Simulation summary

In4ScYAs5N [P3m1] by PET-OMat-S (machine-learned potential) (remark: without LO-TO splitting) => highest zone-center phonon frequency 515 cm⁻¹
yttrium orthoaluminate [#74] by LDA => bulk modulus 210 GPa [experiment: YAlO3 (GdFeO3-type perovskite, Pnma): bulk modulus = 192 GPa (isothermal, from high-pressure compression)]
Rb2PdF6 [#225], -1% biaxial strain in the (001) plane by GGA-PBEsol => lowest optical phonon at the zone centre (negative if imaginary) 56.66 cm⁻¹, mean electronic relative permittivity 2.358, long-wavelength refractive index (mean over directions) 1.536, birefringence (extraordinary less ordinary index) 0.000
CdNiV3O10 [#12] by PBE+U => largest spin moment on one atom 1.480 μB
NbW3 [#65], +1.5% biaxial strain in the (001) plane by MACE-MPA-0 (machine-learned potential) => volume 16.8 Å³ per atom
Au4N3Br2Cl [#5], -3% uniaxial strain along [100] by GGA-PBE => volume 20.6 Å³ per atom
Mg2Zn2SeTe3 [#6], +2% biaxial strain in the (001) plane by PBE+D3 => computed band gap 0.79 eV
Ti2TaNbSi8 [#6] by r²SCAN => density of states within about 0.4 eV of the Fermi level 0.374 states/eV per atom
Ta4WTiC6 [#156] by GGA-PBE => density of states within about 0.4 eV of the Fermi level 0.327 states/eV per atom
SnPtTe4 [#164] by GGA-PBEsol => density of states within about 0.2 eV of the Fermi level 0.516 states/eV per atom
alpha-sodium aluminate, +1.2% biaxial strain in the (0001) plane by PBE+D3 => mean electron effective mass 0.38 electron masses
2H-YCuO2, at 6 GPa by r²SCAN+rVV10 => mean electron effective mass 0.78 electron masses
half-Heusler ScAuSn by GGA-PBE => bulk modulus 90 GPa
ordered W0.5Mo0.5O2 [#187] by PBE+D3(BJ) => mean electron effective mass 0.65 electron masses
GeSiN2O [Cm], -2.25% biaxial strain in the (100) plane, other dimensions held by HSE => computed smallest direct gap 6.064 eV
Ti2CdPb [#47], +1.5% biaxial strain in the (001) plane, other dimensions held by WC (remark: without LO-TO splitting) => highest zone-center phonon frequency 216 cm⁻¹
CdZnSSe [#25], -1.6% biaxial strain in the (001) plane by SevenNet-0 (machine-learned potential) => volume 24.5 Å³ per atom
Hg5Se4Te [I-4m2] by PET-OMat-S (machine-learned potential) => lowest optical phonon at the zone centre (negative if imaginary) 19.91 cm⁻¹
Y3Al5N8 [#8] by GGA-PBE => hole mass (harmonic mean over directions) 1.908 m_e
ordered InP0.25As0.75 [#121] by GFN1-xTB (tight binding) => shear modulus (Hill average) 16.24 GPa, Young's modulus (Hill average) 44.41 GPa, highest zone-centre vibration of the computed cell 335.1 cm⁻¹, energy relative to the P-4m2 order -3.719 meV/atom, Poisson's ratio (Hill average) 0.367, Vickers hardness (empirical estimate) 2.453 GPa
Heusler Co2FeSi by GGA-PBE => lowest optical phonon at the zone centre (negative if imaginary) 232.6 cm⁻¹
Co3ZnN [Pm-3m] by revPBE => density of states within about 0.2 eV of the Fermi level 0.891 states/eV per atom, spin polarisation near the Fermi level -46.55 %, largest spin moment on one atom 1.027 μB
In2Al4N3Sb3 [#156], at 4 GPa by rVV10 => volume 18.7 Å³ per atom
ordered W0.5Mo0.5 [#40], +3.6% biaxial strain in the (010) plane by MS2 => density of states within about 0.2 eV of the Fermi level 0.499 states/eV per atom
3C-gallium phosphide by GW (G₀W₀@PBE) => computed band gap 2.06 eV [experiment: band gap = 2.26 eV (zinc blende, indirect)]
PdNi [#166] by GGA-PBEsol => net magnetic moment 0.54 μB per atom
Ga3AlAs4 [I-42m], +3% uniaxial strain along [100], other dimensions held by GFN1-xTB (tight binding) => lowest optical phonon at the zone centre (negative if imaginary) 63.10 cm⁻¹
GeSi3C3Sn [#156], at 1 GPa by rev-vdW-DF2 => change in volume -0.904 %
ThSbTe [#129] by r²SCAN => elastic constant C33 121.8 GPa, elastic constant C44 36.92 GPa, Poisson's ratio (Hill average) 0.289, longitudinal speed of sound in a polycrystal 3.703 km/s, transverse speed of sound in a polycrystal 2.018 km/s, elastic Debye temperature 215.0 K
Y2AlBN4 [Cm], at 10 GPa by MACE-MPA-0 (machine-learned potential) => volume 12.3 Å³ per atom
CoNiGe2 [#31], +1% biaxial strain in the (001) plane by GGA-PBE => longest distance from Ni to its first shell of neighbours 2.868 Å, strain normal to the (001) plane -1.073 %
wurtzite cadmium selenide by WC => mean electron effective mass 0.04 electron masses [experiment: electron mass = 0.13 m_e (mean value)]